Calculations on AlCu (R-3m) with DFT (PBE) yield a density of states within about 0.2 eV of the Fermi level of 0.313 states/eV per atom and a mean Fermi velocity of 9.826 10⁵ m/s. Calculations on a (111) film of Ru (about 13 Å thick) with DFT (LDA) yield a density of states within about 0.2 eV of the Fermi level of 1.215 states/eV per atom. Calculations on a (10-10) slab of Fe2Ni (about 10 Å thick ({211} on the underlying cubic axes), with Mn for the outermost Fe) with PW91 yield a density of states within about 0.2 eV of the Fermi level of 1.100 states/eV per atom, a spin polarisation near the Fermi level of -61.38 % and a largest spin moment on one atom of 3.616 μB. With DFT (PBE), we obtain for W2MoN3 (P-62m) (remark: doubtful) a density of states within about 0.2 eV of the Fermi level of 0.500 states/eV per atom.